* γ-MoC in P-6m2, +2% uniaxial strain along [1-100], other dimensions held: LDA average DOS within approximately ±0.2 eV of the Fermi level 0.215 states/eV per atom, Fermi velocity averaged over the Fermi surface 5.687 10⁵ m/s, strain energy 8.238 meV atom⁻¹, σ (uniaxial, tension positive) 13.17 GPa